Calculated properties

RPBE//rev-vdW-DF2 gives the surface step BH<sub>2</sub>OC(CF<sub>3</sub>)(CHC(CF<sub>3</sub>)(O))* → BHOC(CF<sub>3</sub>)(CHC(CF<sub>3</sub>)(O))* + H* on the Ir(111) surface (remark: the path may not begin at the reactant's pose; no saddle was found on the path) an energy of the proposed path's top relative to the gas-phase reactant of 0.03 eV.